With r2SCAN ΔSCF on r2SCAN+rVV10 geometries, we obtain for a surface Zn atom (bonded to 3 O, and to N of the adsorbate; 1.2 Å below the adsorbate-free surface's top heavy atom) beside the adsorbed product of the step O-H* + SnMe(NMe2)3 → O-SnMe(NMe2)2* + HNMe2 on hydroxyl-covered wurtzite-type ZnO(0001) bearing 5.6 bridge-bonded OH groups per square nanometer (surface coverage 0.92 nm⁻²) (remark: its lab check passed, but had no case like this; the slab has an unscreened polarization field; the product may have lower forms) a Zn 2p3/2 final-state shift vs. the substrate line of 0.01 eV.